DFT results

## NbC in #225, Os diffusing by the vacancy mechanism, Nb-site substitutional–vacancy pair, vacancy also on the Nb site
r²SCAN results
remark: not checked against measurements; activation energies built on it missed their lab check
migration barrier in all three dimensions: 4.24 eV
highest saddle-point energy for solute jumps, relative to the most stable solute–vacancy pair: 2.95 eV

## diamond cubic Si in Fd-3m, Zn on Si's site next to Zn on Si's site, net spin 2 μB at charge 0 and 1 μB at charge -1
HISS results
remark: the spin is unsure; such values missed their lab check
PL band width W(0 K) for electron capture by the 0 state: 0.10 eV
luminescence band width at 0 K for capture of a hole by the defect with charge -1: 0.09 eV

## amorphous In-Ga oxide (In:Ga = 1:1), Ga atom (bonded to 5 O; 3.01 Å from the defect) at an O vacancy holding two H (charge 0; as two H on metals; the missing O was bonded to 2 In and 1 Ga; nearest metals Ga at 1.7 Å, In at 2.2 Å, In at 2.2 Å, In at 3.6 Å and Ga at 3.7 Å)
r²SCAN results
remark: such values missed their lab check; a learned potential made the glass
⁷¹Ga C_Q: 9.2 MHz
asymmetry parameter η of the electric field gradient tensor: 0.51

## wurtzite AlN in #186, Hf incorporated on the Al sublattice adjacent to Hf incorporated on the Al sublattice, most stable geometry for each charge state
r²SCAN results
remark: not checked against measurements
minimum principal component of the elastic dipole tensor, charge state +1, Fermi level at the valence band maximum (positive for expansion): 19.8 eV
intermediate principal component of the defect elastic dipole in charge state +1, Fermi energy at the valence-band maximum, positive for a defect that expands the host: 22.5 eV
largest principal value of the elastic dipole tensor in charge state +1 with the Fermi level at the VBM (positive for lattice expansion): 25.0 eV

## prereaction complex for the ligand exchange GaF3(g) + SiH(CH3)3(g) → GaHF2(g) + SiF(CH3)3(g), 2S+1 = 1
PW6B95-D3(BJ)//ωB97X-D3(BJ) results
remark: not checked against measurements
H_rel (298 K, separated reactants as zero): -69.5 kJ/mol

## monoclinic HfO2 in P21/c, W on Hf's site next to interstitial H, net spin 0 μB at charge +3 and 1 μB at charge +2
DD-r2SCAN results
remark: the pair isn't bound at some charges; such values missed their lab check
vertical emission energy for radiative electron capture at charge state +3: 2.66 eV
vertical absorption energy for exciting an electron from the defect at charge +2 to the conduction band: 4.57 eV

## an O vacancy near the interface of Al2SiO5 on GaN(0001), 0.8 Å into the amorphous Al2SiO5 from interface 1, the Ga face, (0001), of GaN against Al2SiO5, total charge 0, reaction: the O vacancy + H2 → 2 H on its cations
HISS results
remark: one path at one site in one model; not checked against measurements
energy at the top of the minimum-energy path relative to the unreacted neutral site and isolated H2: 1.44 eV
ΔE_FS vs. neutral site + H2(g): 0.14 eV

## α-cristobalite SiO2(101) with 4.9 single silanols per nm², band of the torsion of OH bonded to Si (mixed with the bend of OH bonded to Zr; one mode per cell) at the reacting site before the step Zr-O-H* + Hf(NMe2)4 → Zr-O-Hf(NMe2)3* + HNMe2 (earlier: ZrCl4 binds at O-H and loses Cl as HCl, then H2O replaces the grafted group's Cl with OH, releasing HCl (three times)), 1.6 nm² cell
r2SCAN+rVV10 results
share of the assigned vibration in the band: 42 %

## hydroxylated hexagonal La2O3(0001), with 10.0 OH per nm², band of the O-H stretch of hydrogen-bonded OH bonded to two La (one mode per cell) at the reacting site before the step O-H* + MoO2Cl2 → O-MoO2Cl* + HCl, 1.2 nm² cell
r2SCAN+rVV10 results
remark: such values missed their lab check in r2SCAN+rVV10; one of several forms of this termination
ν̃_harm: 3675 cm^-1
ω_harm (D in place of H): 2674 cm^-1

## reaction Ti(CH3)2Cp2* → Ti(cyclo[CCHCHCHCH])(CH3)2(Cp)* + H* on Si-terminated C54-TiSi2(111) precovered with 8.8 Si per nm², 1.82 nm² surface supercell
harmonic transition-state theory on r2SCAN+rVV10//rev-vdW-DF2 results
remark: the same calculation in rev-vdW-DF2 missed its lab check on clean surfaces' barriers; the search may have missed a lower arrangement of the layer; may be too fast, as any rise to the separated fragments isn't counted
log10 of the reaction probability per incident gas molecule at 300 °C: -6.0

## a single Ag adatom on bare InAs(110)
transition-state theory on rev-vdW-DF2 with r2SCAN+rVV10's prefactor results
remark: the same calculation in r2SCAN+rVV10 missed its lab check on barriers; only a scale, as the barrier is under 3 kT
surface-diffusion hop rate per path, lowest-barrier direction, 400 °C: 1.2e+11 s⁻¹

## the aqueous cleavage of the W-O bond of WO2(OH)-OWO2OH (a cluster model of WO3) by acid hydrolysis with H3O⁺, 2 further explicit waters, etchant at 1 mol/L, hydrolysis
ωB97M-V/SMD//B3LYP-D4 results
remark: this method missed its lab check; the change with temperature is unreliable; rough, as its top isn't a saddle; the metal has fewer neighbors than in many solids, so may react far more easily than its film; the metal may hold too few waters; ωB97M-V's barriers on metals are below measured ones; forms with a further bridge, which can be much lower, were left out
overall free-energy barrier ΔG‡ (80 °C, largest climb from the reactants or any earlier minimum): 26.4 kJ/mol
log10 of the pseudo-first-order Eyring rate constant per bond in s⁻¹ at 80 °C and 1 mol/L etchant: 9.0
overall free-energy barrier ΔG‡ (160 °C, largest climb from the reactants or any earlier minimum): 40.4 kJ/mol
log10 of the pseudo-first-order Eyring rate constant per bond in s⁻¹ at 160 °C and 1 mol/L etchant: 8.1

## theta-Al2O3, Si incorporated on the Al sublattice, Al sublattice position coordinated by 4 O atoms, mean separation 1.77 Å, total spin magnetization 1 μB (charge state 0), 0 μB (charge state -1)
HSE06 results
remark: one charge is never the lowest (negative U); such energies were too low in their lab check
vertical absorption energy for exciting an electron from the defect at charge -1 to the conduction band: 2.40 eV
vertical optical emission energy, defect to valence band, charge -1 before capture: 4.18 eV

## Al- and Cl-doped o-ZrO2 (Pca2₁), Al on 6.25% of cation sites and Cl on 3.12% of anion sites, zero stress, one Zr30Al2O62Cl2 special quasirandom structure (SQS)
r2SCAN+rVV10 results
remark: not checked against measurements
theoretical band gap (counting any defect levels): 4.31 eV

## an extra O atom in amorphous Cu50Ta50, in one cell, at the highest saddle of the easiest endless path, with nearby atoms Ta 1.98, Cu 2.02, Ta 2.06, Ta 2.18, Ta 2.46 Å away, without zero-point energy
r²SCAN results
remark: not checked against measurements; the glass itself settled at a site, which makes this unsure; a most stable site has a host atom moved to another place, and a lower one may have been missed; for H in metallic glasses such barriers are mostly above the measured ones; a learned potential made the glass
diffusion activation energy: 2.24 eV

## Co(iPr-dad)2 adsorbed on Co/Si-terminated CoSi(100) precovered with 10.2 H per nm², 1.56 nm² cell, iPr-dad: 1,4-diisopropyl-1,4-diazabutadiene
rev-vdW-DF2 results
max. C-C bond length (adsorbate): 1.53 Å
longest intra-adsorbate Co-N bond length: 1.89 Å
longest intra-adsorbate C-N bond length: 1.48 Å